zircon-type ZrSiO4, La dopant on a Zr site, charge +1, spin 1, about C1 symmetry, nucleus: Zr with 8 O at 2.05 to 2.31 Å, 2.11 Å from the atom with the most spin by HSE06 hybrid DFT (remark: the defect's images may have set the spin's place; the isotropic part is numerically unsure by about 3 MHz; the isotropic part lacks core polarization) → zirconium-91 principal hyperfine coupling (smallest in magnitude) 5.04 MHz, ⁹¹Zr hyperfine interaction tensor eigenvalue of second-largest magnitude 5.39 MHz, zirconium-91 principal hyperfine coupling (largest in magnitude) 5.90 MHz
N vacancy near the SiO2/GaN interface, polar faces of GaN, 3.2 Å inside GaN from its N-polar (000-1) interface with SiO2 (interface 2), bonded to 4 Ga by HSE06 hybrid DFT (remark: one site in one model; this method missed its lab check) → isotropic Ga-69 hyperfine coupling constant of the atom with the largest spin density, charge state 0 1576.8 MHz